Simulation summary

TiMo2Al in F-43m by GGA-PBEsol → bulk modulus 196 GPa
SrCuSn in P4/nmm, #129 by GGA-PBEsol → bulk modulus 47 GPa
ordered BaAl$_{1.5}$Ga$_{0.5}$Se$_4$ in Pm, #6 by PET-OMat-S (machine-learned potential) → bulk modulus 26 GPa
V$_2$Fe in P$\bar{3}$m1, #164 by MACE-MPA-0 (machine-learned potential) → bulk modulus 217 GPa
SnGe3Si2N8 in R-3m by PET-OMat-S (machine-learned potential) → bulk modulus 223 GPa
SrSnF6 in P312 by WC → bulk modulus 27 GPa
CsNO2 in Amm2 by GGA-PBEsol → bulk modulus 17 GPa
BaCaZnP$_2$ in Cmc2$_1$, #36 by GGA-PBEsol → bulk modulus 53 GPa
PdHgF$_6$ in R$\bar{3}$, #148 by GGA-PBEsol → bulk modulus 27 GPa
Mn3SnGe2 in P6/mmm by SevenNet-l3i5 (machine-learned potential) → bulk modulus 81 GPa
ordered Hf$_{0.25}$Zr$_{0.75}$B in Cm, #8 by GGA-PBEsol → bulk modulus 182 GPa
Zr$_2$PtPdGe$_2$ in P$\bar{6}$m2, #187 by r²SCAN → bulk modulus 157 GPa
Hf$_2$CuGe in P4/mmm, #123 by HSE → bulk modulus 130 GPa
YTiWIr$_2$ in I$\bar{4}$m2, #119 by PET-OMat-S (machine-learned potential) → bulk modulus 166 GPa
SrMg2In3Pd2 in Cm by SevenNet-0 (machine-learned potential) → bulk modulus 54 GPa
Sc$_3$GaAl$_2$N$_6$ in P3m1, #156 by GGA-PBEsol → bulk modulus 165 GPa